## Cs4MnCl6 (Cc)
r2SCAN+U+rVV10 results
field gradient Vzz (Mn): 0.74 ×10²¹ V/m²
field gradient's asymmetry (Mn): 0.84
quadrupole coupling size (Mn): 5.93 MHz
highest NQR line (Mn): 1.61 MHz

## Gd2HfO5 (C2/c)
DFT-r2SCAN results
field gradient Vzz (Gd): -15.6 ×10²¹ V/m²
field gradient's asymmetry (Gd): 0.69
quadrupole coupling size (Gd): 480 MHz
highest NQR line (Gd): 258 MHz
field gradient Vzz (Hf): 18.7 ×10²¹ V/m²
field gradient's asymmetry (Hf): 0.69

## Bi3TiNbO9 (P21)
DFT-r2SCAN results
field gradient Vzz (Ti): 2.79 ×10²¹ V/m²
field gradient's asymmetry (Ti): 0.51
quadrupole coupling size (Ti): 16.6 MHz
highest NQR line (Ti): 3.47 MHz
field gradient Vzz (Nb): 4.96 ×10²¹ V/m²
field gradient's asymmetry (Nb): 0.39

## ordered TiMnRhGa0.5Al0.5 (P-4m2)
DFT-r2SCAN results
field gradient Vzz (Mn): 0.131 ×10²¹ V/m²
field gradient's asymmetry (Mn): 0.51
quadrupole coupling size (Mn): 1.04 MHz
highest NQR line (Mn): 0.299 MHz
field gradient Vzz (Rh): -0.84 ×10²¹ V/m²
field gradient's asymmetry (Rh): 0.42

## KNaTiBr6 (P312)
r2SCAN+rVV10 results
field gradient Vzz (K): -0.20 ×10²¹ V/m²
field gradient's asymmetry (K): 0.00
quadrupole coupling size (K): 0.293 MHz
highest NQR line (K): 0.147 MHz
field gradient Vzz (Na): 0.24 ×10²¹ V/m²
field gradient's asymmetry (Na): 0.00

## MgTi4 (Immm)
DFT-r2SCAN results
field gradient Vzz (Mg): 1.34 ×10²¹ V/m²
field gradient's asymmetry (Mg): 0.08
quadrupole coupling size (Mg): 6.45 MHz
highest NQR line (Mg): 1.93 MHz

## Ta2Nb3Mo2 (R-3m)
DFT-r2SCAN results
field gradient Vzz (Ta): -0.60 ×10²¹ V/m²
field gradient's asymmetry (Ta): 0.00
quadrupole coupling size (Ta): 45.7 MHz
highest NQR line (Ta): 9.79 MHz
field gradient Vzz (Mo): 0.34 ×10²¹ V/m²
field gradient's asymmetry (Mo): 0.00

## EuCu(SeO3)2 (C2/c)
r2SCAN+U results
field gradient Vzz (Cu): 1.68 ×10²¹ V/m²
field gradient's asymmetry (Cu): 0.80
quadrupole coupling size (Cu): 8.92 MHz
highest NQR line (Cu): 4.92 MHz
field gradient Vzz (Se): -34.5 ×10²¹ V/m²
field gradient's asymmetry (Se): 0.06

## HfTi2Ni4As4 (Pm)
DFT-r2SCAN results
field gradient Vzz (Hf): -9.10 ×10²¹ V/m²
field gradient's asymmetry (Hf): 0.22
quadrupole coupling size (Hf): 742 MHz
highest NQR line (Hf): 158 MHz

## YCrMoO6 (P-31c)
r2SCAN+U results
field gradient Vzz (Y): -1.93 ×10²¹ V/m²
field gradient's asymmetry (Y): 0.00
field gradient Vzz (Cr): -0.154 ×10²¹ V/m²
field gradient's asymmetry (Cr): 0.00
quadrupole coupling size (Cr): 0.559 MHz
highest NQR line (Cr): 0.279 MHz

## CaSc5Pt6 (Cmmm)
DFT-r2SCAN results
field gradient Vzz (Ca): 0.11 ×10²¹ V/m²
field gradient's asymmetry (Ca): 0.90
quadrupole coupling size (Ca): 0.111 MHz
highest NQR line (Ca): 0.022 MHz

## LaSb2P (Pm)
r2SCAN+rVV10 results
field gradient Vzz (La): 8.42 ×10²¹ V/m²
field gradient's asymmetry (La): 0.63
quadrupole coupling size (La): 42.0 MHz
highest NQR line (La): 8.61 MHz
field gradient Vzz (P): 12.0 ×10²¹ V/m²
field gradient's asymmetry (P): 0.01

## PbCuO2Cl (Cmcm)
r2SCAN+U results
field gradient Vzz (O): -10.5 ×10²¹ V/m²
field gradient's asymmetry (O): 0.04
quadrupole coupling size (O): 6.50 MHz
highest NQR line (O): 1.95 MHz
field gradient Vzz (Cl): -1.60 ×10²¹ V/m²
field gradient's asymmetry (Cl): 0.57

## Cs2BaPbBr6 (P21/c)
r2SCAN+rVV10 results
field gradient Vzz (Cs): -2.53 ×10²¹ V/m²
field gradient's asymmetry (Cs): 0.39
quadrupole coupling size (Cs): 0.210 MHz
highest NQR line (Cs): 0.044 MHz
field gradient Vzz (Ba): 2.04 ×10²¹ V/m²
field gradient's asymmetry (Ba): 0.64

## Rb4KCu3F12 (I4/mmm)
DFT-r2SCAN results
field gradient Vzz (Rb): 3.05 ×10²¹ V/m²
field gradient's asymmetry (Rb): 0.27
quadrupole coupling size (Rb): 9.85 MHz
highest NQR line (Rb): 4.98 MHz
field gradient Vzz (K): -1.38 ×10²¹ V/m²
field gradient's asymmetry (K): 0.00

## ordered ScHf0.75Zr0.25 (C2/m)
DFT-r2SCAN results
field gradient Vzz (Zr): 5.64 ×10²¹ V/m²
field gradient's asymmetry (Zr): 0.36
quadrupole coupling size (Zr): 24.0 MHz
highest NQR line (Zr): 7.03 MHz

## TaVCr4 (F-43m)
DFT-r2SCAN results
field gradient Vzz (Ta): 0.00 ×10²¹ V/m²
field gradient Vzz (V): 0.00 ×10²¹ V/m²
field gradient Vzz (Cr): -1.82 ×10²¹ V/m²
field gradient's asymmetry (Cr): 0.00
quadrupole coupling size (Cr): 6.60 MHz
highest NQR line (Cr): 3.30 MHz

## K2UMoO6 (I4/mmm)
r2SCAN+U results
field gradient Vzz (K): 0.152 ×10²¹ V/m²
field gradient's asymmetry (K): 0.00
quadrupole coupling size (K): 0.221 MHz
highest NQR line (K): 0.111 MHz
field gradient Vzz (Mo): -7.17 ×10²¹ V/m²
field gradient's asymmetry (Mo): 0.00

## SrCaAgTe3 (Cmcm)
r2SCAN+rVV10 results
field gradient Vzz (Sr): -2.33 ×10²¹ V/m²
field gradient's asymmetry (Sr): 0.38
quadrupole coupling size (Sr): 17.2 MHz
highest NQR line (Sr): 2.83 MHz
field gradient Vzz (Ca): -0.46 ×10²¹ V/m²
field gradient's asymmetry (Ca): 0.00

## Zr2PdGa (Amm2)
DFT-r2SCAN results
field gradient Vzz (Pd): 11.3 ×10²¹ V/m²
field gradient's asymmetry (Pd): 0.08
quadrupole coupling size (Pd): 180 MHz
highest NQR line (Pd): 53.9 MHz
field gradient Vzz (Ga): 6.64 ×10²¹ V/m²
field gradient's asymmetry (Ga): 0.10

## Y2Zn16Al (R3m)
DFT-r2SCAN results
field gradient Vzz (Al): -2.16 ×10²¹ V/m²
field gradient's asymmetry (Al): 0.00
quadrupole coupling size (Al): 7.67 MHz
highest NQR line (Al): 2.30 MHz

## Sc6Ga2CN (Fm-3m)
DFT-r2SCAN results
field gradient Vzz (Sc): -9.69 ×10²¹ V/m²
field gradient's asymmetry (Sc): 0.00
quadrupole coupling size (Sc): 51.5 MHz
highest NQR line (Sc): 11.0 MHz
field gradient Vzz (Ga): 0.00 ×10²¹ V/m²
field gradient Vzz (C): 0.00 ×10²¹ V/m²

## Ca4SiSb (P4/mmm)
DFT-r2SCAN results
field gradient Vzz (Ca): -0.99 ×10²¹ V/m²
field gradient's asymmetry (Ca): 0.51
quadrupole coupling size (Ca): 0.972 MHz
highest NQR line (Ca): 0.203 MHz
field gradient Vzz (Si): 0.33 ×10²¹ V/m²
field gradient's asymmetry (Si): 0.00

## ThFeAsN (P4/nmm)
DFT-r2SCAN results
field gradient Vzz (As): -2.02 ×10²¹ V/m²
field gradient's asymmetry (As): 0.31
quadrupole coupling size (As): 15.2 MHz
highest NQR line (As): 7.72 MHz
field gradient Vzz (N): 0.85 ×10²¹ V/m²
field gradient's asymmetry (N): 0.34